compound	symmetry	system	theory	remark	result
BaHf(BO₃)₂	#167	Hf_{Ba}	r2SCAN with HSE06 band edges	-	number of unpaired electrons in the +2 charge state 0.00; number of unpaired electrons in the +1 charge state 1; number of unpaired electrons in the 0 charge state 0.00; number of unpaired electrons in the -1 charge state 1; number of unpaired electrons in the -2 charge state 0.00; number of unpaired electrons in the -3 charge state 1
AlTaO₄	#12	N_{O}, site 4i at 0.36 0 0.3	r2SCAN with HSE06 band edges	further charges may be stable	number of unpaired electrons in the 0 charge state 1; number of unpaired electrons in the -1 charge state 0.00
stannite Cu2ZnGeSe4	I-42m	Cu on Zn's site	r2SCAN with HSE06 band edges	-	number of unpaired electrons in the 0 charge state 1; number of unpaired electrons in the -1 charge state 0.00
Ba₃Nb₂O₂(PO₄)₄	#2	N_{O}, site 2i at 0.05 0.19 0.22	r2SCAN with HSE06 band edges	-	number of unpaired electrons in the +2 charge state 1; number of unpaired electrons in the +1 charge state 0.00; number of unpaired electrons in the 0 charge state 1; number of unpaired electrons in the -1 charge state 0.00
MgTe	F-43m	I on Te's site	r2SCAN+rVV10 with HSE06 band edges	-	number of unpaired electrons in the +1 charge state 0.00; number of unpaired electrons in the 0 charge state 1; number of unpaired electrons in the -1 charge state 0.00
SrThBr₆	#51	Th_{Sr}	r2SCAN+rVV10 with HSE06 band edges	further charges may be stable	number of unpaired electrons in the +2 charge state 0.00; number of unpaired electrons in the +1 charge state 1
Au₂(SeO₃)₂(SeO₄)	#36	N_{O}, site 8b at 0.17 0.28 0.54	r2SCAN+rVV10 with HSE06 band edges	further charges may be stable	number of unpaired electrons in the +1 charge state 0.00; number of unpaired electrons in the 0 charge state 1
GeSeS	#14	F_{Se}	r2SCAN+rVV10 with HSE06 band edges	-	number of unpaired electrons in the +1 charge state 0.00; number of unpaired electrons in the 0 charge state 1; number of unpaired electrons in the -1 charge state 0.00
4H-SiC	P63mc	Sn on C's site, site 2b at 1/3 2/3 0.44	r2SCAN with HSE06 band edges	-	number of unpaired electrons in the +1 charge state 1; number of unpaired electrons in the 0 charge state 0.00
PX-phase PbTiO₃	-	Cl_{O}, site 8h at 0.26 0.55 0	r2SCAN with HSE06 band edges	-	number of unpaired electrons in the +1 charge state 0.00; number of unpaired electrons in the 0 charge state 1; number of unpaired electrons in the -1 charge state 0.00
SrSn(PO₄)₂	#15	N_{O}, site 8f at 0.16 0.46 0.4	r2SCAN with HSE06 band edges	-	number of unpaired electrons in the +1 charge state 0.00; number of unpaired electrons in the 0 charge state 1; number of unpaired electrons in the -1 charge state 0.00
ferroelectric orthorhombic ZrO₂	-	Mnᵢ	r2SCAN with HSE06 band edges	further charges may be stable	number of unpaired electrons in the +4 charge state 3; number of unpaired electrons in the +1 charge state 2; number of unpaired electrons in the -1 charge state 0.00; number of unpaired electrons in the -2 charge state 1
Ca2LaNbO6	Pc	La on Nb's site	r2SCAN with HSE06 band edges	-	number of unpaired electrons in the +3 charge state 1; number of unpaired electrons in the +2 charge state 0.00; number of unpaired electrons in the -1 charge state 1; number of unpaired electrons in the -2 charge state 0.00
ZnInGaO₄	#160	Bi_{In}	r2SCAN with HSE06 band edges	further charges may be stable	number of unpaired electrons in the +2 charge state 0.00; number of unpaired electrons in the +1 charge state 1; number of unpaired electrons in the 0 charge state 0.00
KAuS₅	#72	N_{S}, site 8j at 0.07 0.16 0	r2SCAN with HSE06 band edges	-	number of unpaired electrons in the +1 charge state 0.00; number of unpaired electrons in the 0 charge state 1; number of unpaired electrons in the -1 charge state 0.00
monoclinic AlNbO₄	-	Alᵢ	r2SCAN with HSE06 band edges	-	number of unpaired electrons in the +3 charge state 0.00; number of unpaired electrons in the +2 charge state 1; number of unpaired electrons in the +1 charge state 0.00; number of unpaired electrons in the 0 charge state 1